Simulation summary

With r2SCAN, we obtain for Ge2IrO6 (space group #136) (remark: the magnetic order is undecided) a total magnetic moment per atom of 0.0 μB per atom.

With r2SCAN, we obtain for AuCu2Pd6 (space group #136) a mean atomic volume of 15 Å³/atom.